Calculated properties

alpha-gallium mononitride, fluorine-iron pair (F_i–Fe_Ga), spin state with total moment 3 μB for defect charge +1 and 4 μB for defect charge 0, metastable form of the defect at charge 0 by DFT-HSE06 (remark: the same atoms are lower as another defect; may be a broken-symmetry spin state; the pair isn't bound at some charges; from an extrapolated curve; such values missed their lab check) → relaxation energy in charge state +1, from the equilibrium geometry of charge state 0 0.66 eV, dimensionless Huang–Rhys coupling constant S for the defect relaxing in charge state +1 from its charge 0 geometry 19